Simulation summary

[DFT (r2SCAN)] cubic TiN [Fm-3m], (100) cleavage through a layer of interstitial B, 1 B per 4 primitive 2D cells (2.79 nm⁻²), neutral cell, cleavage plane between layers 2.12 Å apart, both faces expose Ti and N: traction at a rigid opening displacement of 2.2 Å = 1.56 GPa
[DFT (r2SCAN)] hexagonal Ru [P63/mmc], cleavage along a (0001) plane doped with Zn at Ru sites, 1 Zn per 4 primitive in-plane unit cells (planar density 3.95 × 10¹⁴ cm⁻²), electrically neutral cell, fracture plane between layers initially 2.13 Å apart (remark: r2SCAN probably overstates the clean faces' magnetism): traction at a rigid opening displacement of 0.25 Å = 28.6 GPa, traction at a rigid opening displacement of 0.45 Å = 33.8 GPa, traction at a rigid opening displacement of 0.55 Å = 34.3 GPa, traction at a rigid opening displacement of 0.65 Å = 33.8 GPa, traction at a rigid opening displacement of 0.9 Å = 29.6 GPa, traction at a rigid opening displacement of 1.4 Å = 18.5 GPa